ordered Bi2S1.5Te1.5 (Cm) ((0001) in-plane biaxial strain of -3%) was studied in r2SCAN+D3(BJ), where its electron effective mass equals 0.26 m_e.
Within PET-OMAD-S (machine-learned potential), Mg3SeTe2 (P-3m1) is found to have a lowest optical phonon at the zone centre (negative if imaginary) of 63.95 cm⁻¹.
Within PET-OMat-S (machine-learned potential), In2Ni9Zn (P4/mmm) is found to have a volume of 12.5 Å³/atom.
Ge2Nb2Si4W (C2/m) (+2% strain applied along the [001] axis) was studied in r2SCAN, where its longest distance from W to its first shell of neighbours equals 2.786 Å and its mean transverse strain equals -0.413 %.
Mn3Fe9NiPt2 (Cm) was studied in MACE-MPA-0 (machine-learned potential), where its formation energy equals 0.05 eV/atom.
Within HSE06+D3, C14H12Cl6Si2 (P-1) (1 GPa) is found to have a theoretical band gap of 5.14 eV.
AsC2GeMo4 (P-6m2) was studied in MACE-MPA-0 (machine-learned potential), where its formation energy equals -0.15 eV/atom.
FMg6NSiSn (F-43m) (-1.6% strain applied along the [111] axis) was studied in PET-MAD-S 1.6 (machine-learned potential), where its energy relative to the unstrained cell equals 1.508 meV/atom and its uniaxial stress, positive in tension equals -1.859 GPa.
CdTiN2 (P3m1) (on the lattice of ZnTiN2) was studied in r2SCAN+rVV10 (remark: doubtful), where its electron effective mass equals 0.99 m_e.
CdLa5S8 (I-4) was studied in PBEsol (remark: without LO-TO splitting), where its highest zone-center phonon equals 275 cm-1.
As2Mg2O8Pb (R-3) was studied in LAK (remark: doubtful: it includes the strain energy of another functional's geometry), where its formation energy equals -2.06 eV/atom.
Within LDA, cubic perovskite BaO3V (+3% [111] uniaxial strain, lateral dimensions fixed) is found to have a density of states within about 0.2 eV of the Fermi level of 0.349 states/eV per atom.
Within MACE-MPA-0 (machine-learned potential), Co4YZnZr2 (R-3m) (remark: doubtful: it relaxed to a cell whose proportions differ from the given one's by over 8%; without LO-TO splitting) is found to have a highest zone-center phonon of 230 cm-1.
Within LDA, MgIr2O6 (P-421m) (remark: doubtful: it includes the strain energy of another functional's geometry) is found to have a formation energy of -1.62 eV/atom.
Within r2SCAN, MgMo5Se8 (F-43m) is found to have a shear modulus (Hill average) of 31.90 GPa, a Young's modulus (Hill average) of 87.09 GPa, an elastic constant C11 of 145.6 GPa, an elastic constant C12 of 88.36 GPa and an elastic constant C44 of 34.32 GPa.
Within HISS, CrN4Ta4W3 (I4mm) ((001) in-plane biaxial strain of -1.5%) (remark: doubtful) is found to have an energy relative to the unstrained cell of 13.12 meV/atom.
CaCl6CsSb (P312) was studied in r2SCAN, where its volume equals 36.7 Å³/atom.
MgMn3Se2Te2 (P3m1) (on the lattice of MgZn3Se2Te2) was studied in HSE06, where its magnetic moment equals 1.87 μB/atom.
Within r2SCAN, Ir6NiRu (Cmmm) (-1.2% biaxial strain in the (001) plane) is found to have a longest distance from Ru to its first shell of neighbours of 2.712 Å and a strain normal to the (001) plane of 0.808 %.
Within r2SCANh, wurtz-stannite Cu2GeSe4Zn (under biaxial strain of +1.6% in the (100) plane, other dimensions fixed) is found to have a theoretical band gap of 0.72 eV. Experiment gives unstrained Cu2GeSe4Zn (phase not stated) a band gap of 1.63 eV (direct).
NaMnAs (P4/nmm) was studied in HSE06+D3(BJ) (remark: not the ground state; doubtful: it includes the strain energy of another functional's geometry), where its formation energy equals -0.34 eV/atom.
C7H6ClN3O4S2 (P1) was studied in LDA (remark: doubtful), where its electron effective mass equals 5.08 m_e.
Within r2SCAN, ordered Ba0.5Sr0.5PF5 (Imm2) (at the lattice parameters of BaSrB2F10) is found to have a hole mass (harmonic mean over directions) of 1.924 m_e.
Ca4O10Zr3 (I4/mmm) was studied in HSE06, where its lattice constant a equals 4.103 Å, its lattice constant c equals 28.33 Å, its density equals 4.135 g/cm³ and its mean distance to the nearest neighbour equals 2.159 Å.
Within WC, orthorhombic tridymite (O2Si) (C2221) (+1% strain applied along the [100] axis) is found to have an energy relative to the unstrained cell of 0.178 meV/atom and a uniaxial stress, positive in tension of 0.515 GPa.
Within PBEsol, Cr2TiTe2Se2 (Cm) (-1% uniaxial strain along [100]) is found to have a magnetic moment of 0.92 μB/atom.
HfFeCd4 (F-43m) was studied in r2SCAN (remark: not the ground state), where its density of states within about 0.2 eV of the Fermi level equals 0.538 states/eV per atom, its spin polarisation near the Fermi level equals 4.52 % and its largest spin moment on one atom equals 3.093 μB.
InOP (C2/m) was studied in rev-vdW-DF2 (remark: without LO-TO splitting), where its highest zone-center phonon equals 480 cm-1.
HgIn4Pd (P4/mmm) (at the lattice parameters of PdZnIn4) was studied in r2SCAN, where its density of states within about 0.2 eV of the Fermi level equals 0.326 states/eV per atom.
Br2INbO (C2) was studied in HSE06+D3(BJ), where its theoretical smallest direct gap equals 1.986 eV.
Within optPBE-vdW, Nb2Ta5 (R-3m) is found to have a density of states within about 0.2 eV of the Fermi level of 1.400 states/eV per atom.
Within PBEsol, CrMnSe4 (C2/m) (remark: doubtful: it includes the strain energy of another functional's geometry) is found to have a formation energy of -0.50 eV/atom.